Q: What does RPBE ΔSCF on r2SCAN+rVV10 geometries give for an N atom (in C2H6N; bonded to 2 C, and to 2 Mo of the surface) of reacted Hf(NMe2)4 (split into C6H18HfN3 (on Mo and O) and C2H6N (on Mo)) on Mo(110), with half a layer of O in threefold hollows (2×1) (coverage 0.89 per nm²) (remark: not checked against measurements; other products may be lower)?
A: The N 1s core-electron binding energy shift (ΔCEBE) from N attached to 2 C and one Hf in an isolated Hf(NMe2)4 molecule after adding the work function of the surface without adsorbate is 0.30 eV.

Task: estimate the PBEsol result for Ruddlesden-Popper-type Ba3Ti2O7 ((001) film at +2% biaxial strain, space group Fmm2, the ideal Ruddlesden-Popper cell's axes a ≤ b) (remark: not checked against measurements).
Answer: mean Ti polar displacement ⟨ua⟩ 0.140 Å, mean Ti polar displacement along the b axis 0.140 Å and mean polar displacement Δ_Ti along c 0.000 Å

Q: What does HSE06 on r2SCAN geometries give for an In atom (bonded to 5 O; 3.90 Å from the defect) at an O vacancy holding one H (charge -1; as H on metal; the missing O was bonded to 1 In, 1 Ga and 2 Zn; nearest metals Ga at 2.0 Å, In at 2.1 Å, Zn at 2.3 Å, Zn at 2.4 Å and In at 3.6 Å) in InGaZnO4 with an amorphous structure (remark: such values missed their lab check, which had only other elements; a learned potential made the glass; it may ionize in a larger cell; metals trap two of the electrons, and in HSE06 such forms are almost never as stable as charge +1)?
A: The ¹¹⁵In NQCC (C_Q) is 164 MHz.

Q: What does r2SCAN+rVV10 give for a zinc-for-boron substitution in hexagonal boron nitride (remark: this charge state isn't settled)?
A: The Bader charge on Zn for defect charge state q = +1 is 1.23 e.

Q: What does r2SCAN+rVV10 give for the reaction Y-O + H2O → Y-OH + H-O of one molecule with one Y-O bond in amorphous-phase Y2O3 (at one 3.91 Å bond picked for a low transition state, with the attacked Y bonded to 5 O, and the leaving O to 3 Y at angles of 81°, 89° and 136° to the bond) (remark: this method missed its lab check on reaction energies; a learned potential made the glass; other bonds change too; the search is unsure in glasses with a metal; the molecule falls apart with no barrier; the attacked bond doesn't fully break; counted from a lower form of the glass)?
A: The reaction Gibbs energy at 25 °C and 1 bar partial pressure of each gas is -0.75 eV, the reaction Gibbs energy at 400 °C and 1 bar partial pressure of each gas is -0.11 eV and the reaction Gibbs energy at 900 °C and 1 bar partial pressure of each gas is 0.71 eV.

Q: What does HISS give for Bi on Hf's site in monoclinic HfO2 (space group P21/c) (net spin 0 μB at charge +1 and 1 μB at charge 0) (remark: one charge is never the lowest (negative U); such values missed their lab check)?
A: The vertical transition energy for radiative electron capture, initial charge state +1 is 2.54 eV and the vertical photoionisation energy for electron release from charge state 0 is 5.05 eV.

Task: estimate the RPBE//rev-vdW-DF2 result for the surface reaction HN(CH3)2(ad) → N(CH3)2(ad) + H(ad) on the Si termination of tetragonal MoSi2(112) in the presence of preadsorbed Si (14.5 atoms per nm²) (1.24 nm² cell) (remark: the layer is metastable).
Answer: activation energy of the reverse reaction from the separately adsorbed products 1.62 eV, TS energy vs. gas-phase reactant 0.18 eV and ΔEa,app (covered − clean), with gas-phase reference states -0.18 eV

Task: estimate the r²SCAN result for Co at the Σ5 (310)[001] symmetric tilt grain boundary in fcc Cu (substituting for Cu 3.3 Å from the boundary plane, one solute atom per 0.81 nm²) (remark: this method missed its lab check).
Answer: energy of the segregated solute minus that of the solute on a substitutional site in bulk Cu -0.01 eV

Task: estimate the DD-PBE0 on HSE06 geometries result for interstitial Fe in wurtzite GaN (space group P63mc) (charge +3, spin 5/2, about C3v symmetry, nucleus: Ga with 4 N at 1.84 to 2.15 Å and 1 Fe at 2.43 Å, 2.43 Å from the atom with the most spin, mean of 3 alike) (remark: the isotropic part lacks core polarization).
Answer: A_iso(⁶⁹Ga) -19.7 MHz and ⁶⁹Ga anisotropic hyperfine parameter b (A∥ = a + 2b) -0.50 MHz

Task: estimate the HSE06 result for a threefold-coordinated Si with a dangling bond and three Si neighbours near the interface of SiO2 with Si0.75Ge0.25(001) pseudomorphically strained to Si (0.8 Å into the Si0.75Ge0.25 from interface 2, total charge 0, reaction: Si-H + HF → Si-F + H2) (remark: one path at one site in one model; not checked against measurements).
Answer: ΔEIS relative to a lone neutral passivated DB and HF gas 0.15 eV, transition-state energy relative to the isolated neutral passivated site and gas-phase HF 1.66 eV, FS energy vs. lone neutral passivated center and HF(g) -0.12 eV and reaction energy referenced to isolated reactants, with the products fully separated -0.72 eV

Task: estimate the transition-state theory on rev-vdW-DF2//r2SCAN+rVV10 result for the reaction O-[C4H12NSi]* + MoO2Cl2 → O-MoOCl2(O[C4H12NSi])* at a full inhibitor layer of bis(dimethylamino)dimethylsilane (bound by SiMe2(NMe2)2 + H* → SiC4H12N* + C2H7N; 3.1 per nm²) on amorphous Ta2O5 with 4.7 OH per 100 Å² of surface (1.27 nm² cell, gas at 10 Pa) (remark: not checked against measurements; one patch of a glass that a learned potential made; the slab has a lower form; with estimated vibrations).
Answer: log10 of the forward rate constant from the adsorbed state (s⁻¹) at 400 °C -4.1

Task: estimate the optB88-vdW//r2SCAN+rVV10 result for the reaction Ru(EtCp)2 → C14H17Ru* + H* (by C-H scission, on the surface's metal atoms; Ru(EtCp)2 = bis(ethylcyclopentadienyl)ruthenium) at a full inhibitor layer of 1,2,4-triazole (bound by triazole → C2H2N3* + ½ H2; 5.6 per nm²) on bare TiN(100) slab (1.78 nm² cell) (remark: not checked against measurements; from a constrained structure, not a true saddle).
Answer: apparent activation energy relative to the separated reactants 2.62 eV, energy barrier with respect to the adsorbed state 3.81 eV and transition-state destabilization by the inhibitor (positive if raised), inhibited minus uninhibited surface at their respective best sites 2.41 eV